First-principles data

A sheet of MgSnSi2O6 [R3] (3 layers thick) was studied in HSE06+D3 (remark: doubtful), where its harmonic average of the effective mass of holes over crystal directions equals 7.356 m₀.